| Formula | Space group | System | Method | Remark | Result |
|---|---|---|---|---|---|
| free-standing GeO2(110) thin film (rutile, P42/mnm, 4 cation layers) | - | 2×1 cell, with 1 H2O taken up on each face per 36 Å² cell | one-shot HSE06 on r2SCAN+rVV10 orbitals and geometries | not checked against measurements; sensitive to the arrangement of H | ionization potential change ΔI compared with the bare slab (bulk valence band top to vacuum level, both faces averaged) -1.16 eV |
| amorphous phase of In-Ga-Zn-O with 2:1:2 cation stoichiometry | - | Ga atom (bonded to 5 O; 2.33 Å from the defect) at interstitial H (charge -1; as a hydroxyl; nearest metals Ga at 2.3 Å, In at 2.4 Å, In at 2.6 Å, Zn at 2.7 Å and In at 2.9 Å) | r2SCAN meta-GGA | such values missed their lab check; a learned potential made the glass; metals trap two of the electrons, and in HSE06 such forms are almost never as stable as charge +1 | C_Q(⁷¹Ga) -38.5 MHz; EFG asymmetry parameter η 0.26 |
| gas-phase dissociation GeMe3(NCO) → GeMe2(NCO) + CH3 | - | - | PBE0-D3(BJ)//ωB97X-D3(BJ) | not checked against measurements | bond dissociation energy at 0 K 3.32 eV |
| amorphous HfO2 with 6.7 OH/nm² | - | reaction CF3COOH → O2CCF3* + H*, 1.19 nm² cell, gas at 10 Pa | transition-state theory on optB88-vdW//r2SCAN+rVV10 | r2SCAN+rVV10 missed its lab check on sticking probabilities; no saddle was found; one patch of a glass that a learned potential made; other bonds change too; the product can fall back, so it assumes a further step that takes 1 s | log10 of the net rate per site in s⁻¹ at 150 °C, for this reaction in the absence of competing ones 4.3; log10 of the net rate per site in s⁻¹ at 250 °C, for this reaction in the absence of competing ones 1.6; log10 of the net rate per site in s⁻¹ at 350 °C, for this reaction in the absence of competing ones -0.9; log10 of the net rate per site in s⁻¹ at 450 °C, for this reaction in the absence of competing ones -2.7 |
| amorphous SiO2 with 4.1 OH/nm² | - | reaction APTES → C9H22NO3Si* + H* (by N-H scission, opening one of the surface's Si-O bonds; APTES = (3-aminopropyl)triethoxysilane), 1.45 nm² cell | r2SCAN+rVV10 | one patch of a glass that a learned potential made; the slab has a lower form | r(H–O) for the bond formed, product structure 0.97 angstrom; r(N–Si) for the bond formed, product structure 1.68 angstrom |
| Al0.75Sc0.25N, layered hexagonal, buckling suppressed by constraint, Y dopant on 2.08% of cation sites | - | stress-free, one quasi-random Al35Sc12YN48 cell | DFT (PBEsol) | not checked against measurements | unit-cell edge length a 3.417 angstrom; c-axis lattice parameter 4.258 angstrom |
| bulk GaAs (F-43m) in which Si substitutes for 6.25% of the As (N_Si = 1.4×10²¹ cm⁻³) | - | periodic array of neutral dopants, at the undoped r2SCAN lattice, no spin-orbit coupling | TASK on r2SCAN geometries | not checked against measurements | energy of the VBM above the Fermi level for the undoped host at the same hole concentration, assuming rigid bands 0.364 eV; electronic density of states at E_F from the undoped band structure, held rigid with the same number of valence band holes 6.1e+21 per eV per cm³ |
| the gas-phase reaction TiCl3(NHiPr) → TiCl3(NH2) + propene | - | - | ωB97M(2)//PBE0-D3(BJ) | not checked against measurements | one-step enthalpic barrier at 298 K 266.3 kJ mol⁻¹ |
| amorphous phase of In-Ga-Zn-O with 2:1:1 cation stoichiometry | - | In atom (bonded to 5 O at 2.05 to 2.27 Å), defect-free, quenched sample 1 | HSE06 on r2SCAN geometries | such values missed their lab check, which had only other elements; a learned potential made the glass | ¹¹⁵In NMR quadrupolar coupling parameter C_Q -291 MHz |
| amorphous HfOF2 | - | reaction Hf(hfac)3* + F* + Hhfac(g) → Hf(hfac)4* + HF(g) at a top Hf atom (originally bonded to 6 F), 1.39 nm² cell | rev-vdW-DF2//r2SCAN+rVV10 | not checked against measurements; a state may be metastable; crowded by its periodic images; one site of one small amorphous model | ΔE of ligand uptake 0.46 eV |
| gas-phase reaction Fe(CO)4(PH3) → Fe(CO)3(PH3) + CO | - | - | CCSD(T)//PBE0-D3(BJ) | a ground state's spin is unsure; the program warned about an electronic state; a large T1 diagnostic | bond dissociation enthalpy (BDE) at 298 K 175.7 kJ mol⁻¹ |
| V_O with 2 added F near the a-HfO2/a-In2O3 interface | - | 0.0 Å into the amorphous HfO2 from interface 1 | r2SCAN meta-GGA | one site in one model; a lower structure may be missing; includes a wider rearrangement of the stack; not checked against measurements | E_bind (>0 if bound) with respect to 2 separate F_i at 5.1 Å inside a-HfO2, E_F at the a-In2O3 valence-band maximum 3.66 eV; F binding energy, positive when bound, referenced to 2 separate F_i 5.1 Å into a-HfO2, E_F at mid-gap of a-In2O3 3.66 eV; E_bind (>0 if bound) with respect to 2 separate F_i at 5.1 Å inside a-HfO2, E_F at the a-In2O3 conduction-band minimum 3.66 eV |
| a free-standing (110) film of 6 cation layers cut from rutile (P42/mnm) TiO2 | - | bare | one-shot HSE06 on r2SCAN+rVV10 orbitals and geometries | not checked against measurements; one-shot gaps come out too wide in this compound; the k-mesh can miss a band edge | mean electron affinity χ of the two faces, referenced to the bulk conduction band minimum 4.34 eV |
| bilayer of α-In2Se3-type In2S3 (fourfold side down) on α-In2Se3-type In2S3 (fourfold side up) midway between AcBbA BcCaB and AcBbA CaAbC stacking | - | sites lettered from the bottom, anions in capitals, in an applied vertical field D/ε0, positive upward, atoms held fixed | r2SCAN+rVV10 | not checked against measurements | energy relative to AcBbA BcCaB stacking at -2 V/nm 19.88 meV per unit cell; energy relative to AcBbA BcCaB stacking at -1 V/nm 20.06 meV per unit cell; energy relative to AcBbA BcCaB stacking at -0.4 V/nm 20.15 meV per unit cell; energy relative to AcBbA BcCaB stacking at 0 V/nm 20.21 meV per unit cell; energy relative to AcBbA BcCaB stacking at 0.4 V/nm 20.26 meV per unit cell; energy relative to AcBbA BcCaB stacking at 1 V/nm 20.34 meV per unit cell |
| amorphous In-Ga-Zn oxide (In:Ga:Zn = 1:3:6) | - | O atom (bonded to 1 Ga and 3 Zn; 3.62 Å from the defect) at interstitial H (charge -1; as H on metal; nearest metals Zn at 1.6 Å, Zn at 1.7 Å, Zn at 2.7 Å, Zn at 3.0 Å and Zn at 3.0 Å) | HSE06 on r2SCAN geometries | such values missed their lab check; a learned potential made the glass; usually not the lowest form at this charge | ¹⁷O quadrupole coupling constant (C_Q) -3.33 MHz |
| Si dangling bond back-bonded to three O atoms near the interface of SiO2 on Si0.75Ge0.25(001) strained to Si | - | 3.6 Å into the amorphous SiO2 from interface 2, total charge 0, reaction: Si-H + HCl → Si-Cl + H2 | HSE06 hybrid DFT | one path at one site in one model; not checked against measurements | initial-state energy relative to the isolated neutral passivated site and gas-phase HCl 0.11 eV; TS energy vs. isolated neutral passivated site + HCl(g) 1.78 eV; final-state energy E_FS measured from the neutral passivated site and gas-phase HCl at infinite separation -0.28 eV; reaction energy at infinite separation of reactants and products -0.67 eV |
| Mg_Ti–V_O defect dipole at a (100) 180° ferroelectric domain wall in tetragonal PbTiO3 | - | with a and b clamped to SrTiO3, charge 0, defect at (0.5, 0.5, 0.5) and (0.5, 0.5, 0) of the non-polar parent's cell, one defect per 65 Å² of wall | LDA on r2SCAN+rVV10 geometries | not checked against measurements; the defect partly reverses its neighbours | energy of attraction between the defect and the domain wall (negative if they repel) 0.082 eV; absolute energy difference between the two domains 0.232 eV |
| MoBr3/Mo(111) | - | - | detailed balance with unit sticking on optB88-vdW//rev-vdW-DF2 | the same calculation in rev-vdW-DF2 missed its lab check on binding energies; some starts fell apart, so it may be short-lived | desorption rate constant at 200 °C, log10(k/s⁻¹) -58.9; desorption rate constant at 300 °C, log10(k/s⁻¹) -45.5; desorption rate constant at 400 °C, log10(k/s⁻¹) -36.1 |
| one W atom on free-standing monolayer 1H-WS2 with a vacancy of one W and all its six S neighbours | - | - | RPBE on r2SCAN+rVV10 geometries | the same calculation in r2SCAN+rVV10 missed its lab check; includes a lasting relaxation of the sheet; the empty opening is metastable | −ΔE_ads at the most stable site, relative to the free atom 8.39 eV; transition-state energy for penetration relative to the free atom -7.95 eV; ΔE at the most stable site, relative to an adatom on the defect-free sheet -7.58 eV; transition-state energy for passing through the sheet, relative to an adatom on the pristine sheet -7.14 eV |
| gaseous PdBr2⁻ | - | doublet, anion of: palladium dibromide | ωB97X-D3(BJ) | - | Pd partial atomic charge (Hirshfeld) 0.33 e; Hirshfeld net atomic charge on each bromine -0.67 e; Hirshfeld atomic spin population of palladium 0.91; Hirshfeld spin density on each bromine atom 0.04 |
| gaseous TiCl2(OMe)2⁺ | - | doublet, cation of: dichlorodimethoxotitanium | ωB97X-D3(BJ) | - | centre-to-ligand Ti–Cl distance 2.149 angstrom; shortest Ti–O bond length (central atom to ligand) 1.694 angstrom; longest Ti–O distance from the central atom to a ligand 2.023 angstrom; Cl–Ti–Cl angle 114 deg; Cl-Ti-O bond angle (min.) 105 deg; largest chlorine–titanium–oxygen bond angle 113 deg |
| adsorbate layer of (CH3)3CN on Mo3Si(110) with Si termination | - | 1.35 nm² cell | r2SCAN+rVV10//rev-vdW-DF2 | not checked against measurements; the surface itself rearranges; a forced packing, past saturation; may be far too high, as forms that rebuild the surface were set aside | ΔE_f per adsorbate at θ = 5.9 nm⁻² (ref. CH4(g), NH3(g), H2(g)) 4.89 eV |
| wurtzite CoO(0001) with 5.7 bridging OH per nm² (a model of cobalt's native oxide) | - | reaction MoCl5 → MoCl4* + Cl* at a full inhibitor layer of aniline (bound by aniline + OH* → C6H6N* + H2O; 3.6 per nm²), 1.40 nm² cell | optB88-vdW//r2SCAN+rVV10 | not checked against measurements; its electronic state is in doubt; the top may be a constrained point on the way into the layer; this method nearly closes the oxide's gap | apparent barrier (transition state vs. separated reactants) -1.24 eV; E_TS(inhibited) − E_TS(uninhibited), each at its best site 2.72 eV |
| Ca5Pd2 | No. 15 | r2SCAN structure, axes b < c < a | HSE06 hybrid DFT | - | ⟨v_F⟩ 5.23 ×10⁵ m/s |
| reactant complex for Al(CH3)3 + cyclo[OSiH2OSiH2] → Al(OSiH2OSiH2CH3)(CH3)2 in the gas phase | - | singlet; second reactant: a molecular model of a siloxane ring of two Si; surface modeled: silica | ωB97M-V//ωB97X-D3(BJ) | not checked against measurements | 298 K enthalpy referenced to the isolated reactants -79.5 kJ mol⁻¹ |
| Σ7 (21-30)[0001] symmetric tilt grain boundary in hcp Ti | - | - | RPBE | the same calculation in r2SCAN missed its lab check; a lower structure may exist; may depend on the cell's size; the boundary is a wide layer | GBE (grain boundary energy) 0.553 J m-2 |
| 4H-carborundum | - | Ga incorporated on the Si sublattice (Ga_Si), 4H polytype, hexagonal (h) Si site, charge -1 | DFT (PBEsol) | from a small supercell, whose images affect the defect strongly | minimum principal value of the onsite force-constant tensor Φ_ii of the gallium atom 17.6 eV/Å²; middle eigenvalue of the on-site force-constant matrix of Ga 18.3 eV/Å²; largest eigenvalue of the on-site force-constant matrix of Ga 18.3 eV/Å² |
| gas-phase reaction MoMe6 → MoMe5 + Me | - | - | ωB97M-V//PBE0-D3(BJ) | - | bond dissociation enthalpy (BDE) at 298 K 98.3 kJ mol⁻¹; ΔG_rxn at 298 K and 1 bar 40 kJ mol⁻¹; ΔG_rxn at 500 K and 1 bar 1 kJ mol⁻¹; ΔG_rxn at 700 K and 1 bar -37 kJ mol⁻¹ |
| the transition state of the gas-phase oxygen transfer Ru(chd)(CO)2 + N2O → RuO(chd)(CO)2 + N2 | - | singlet path; chd: 1,3-cyclohexadiene | ωB97X-D3(BJ) | - | magnitude of the imaginary wavenumber 846 cm^-1; Hirshfeld group charge Q of the atoms originating from the first reactant 0.08 e |
| TiN(001)/a-Al2O3/TiN(001) (+5.2 O/nm²) | - | O atom (bonded to 3 Al at 1.77 to 1.92 Å; 2.7 Å from the defect's centre; 3.8 Å into the amorphous Al2O3 from the electrode's outer plane) at H on O's site (1.8 Å into the amorphous Al2O3 from the electrode's outer plane) in a stack | r2SCAN ΔSCF | atoms' shifts narrowly missed their lab check; one small model of the interface; the stack has a lower, rebuilt form; the oxide's binding energies are probably too high | O 1s CEBE (zero at E_F, scale calibrated to one measured line) 531.15 eV |
| single gas-phase pair of neutral Ne and La atoms | - | lowest electronic state found, spin-unrestricted | scalar-relativistic r2SCAN | spin-contaminated, so the true ground state's may differ | excess of α over β electrons at an interatomic distance of 1.4 Å 1; excess of α over β electrons at an interatomic distance of 1.5 Å 1; excess of α over β electrons at an interatomic distance of 1.6 Å 1; excess of α over β electrons at an interatomic distance of 2 Å 1; excess of α over β electrons at an interatomic distance of 2.2 Å 1; excess of α over β electrons at an interatomic distance of 2.4 Å 1 |
| amorphous InGaZnO4 quenched at 3 K/ps | - | O atom (bonded to 2 In, 1 Ga and 1 Zn; 2.43 Å from the defect) at interstitial H (charge +1; as a hydroxyl; nearest metals Zn at 2.4 Å, Zn at 2.4 Å, In at 2.5 Å, Ga at 2.6 Å and Ga at 2.9 Å) | HSE06 on r2SCAN geometries | such values missed their lab check; a learned potential made the glass; includes a lasting rearrangement of the glass | ¹⁷O quadrupole coupling constant (C_Q) -1.86 MHz |